Calculated properties

With r²SCAN, we obtain for KSr2BiF8 [I4/mmm] a valence-band hole effective mass within the ab plane of 3.6 m_0 and a m_h* along c of 44 m_0.
With r²SCAN, we obtain for TlInCr2O8·2H2O [#12] a m_h at 5° to [001] of 0.92 m_0, a hole effective mass at 5° from the normal to the bc plane of 5.7 m_0 and a b-axis hole effective mass of 16 m_0.
Calculations on Ag6Si2O7 [#4] with r²SCAN yield an a-axis hole effective mass of 2.4 m_0, a b-axis hole effective mass of 4.5 m_0 and an effective hole mass along the ab-plane normal of 11 m_0.
Calculations on K3Dy2TmSe6 [#12] with r2SCAN+rVV10 yield an a-axis hole effective mass of 0.49 m_0, a b-axis hole effective mass of 0.49 m_0 and an effective hole mass along the ab-plane normal of 3.0 m_0.
With r²SCAN, we obtain for Cu15Nb2V3Se20 [#111] a valence-band hole effective mass within the ab plane of 0.67 m_0 and a m_h* along c of 2.9 m_0.
With r²SCAN, we obtain for Ba5Sb2O9(O2) [#15] a b-axis hole effective mass of 3.1 m_0 and an a-axis hole effective mass of 4.2 m_0.
With r²SCAN, we obtain for Pb(OH)2 [#8] a m_h at 11° to [001] of 1.7 m_0, a b-axis hole effective mass of 4.2 m_0 and a hole effective mass at 11° from the normal to the bc plane of 9.9 m_0.
With r²SCAN, we obtain for Pt2AuS4 [#10] a m_h at 15° to [001] of 0.47 m_0, a hole effective mass at 15° from the normal to the bc plane of 1.4 m_0 and a b-axis hole effective mass of 2.1 m_0.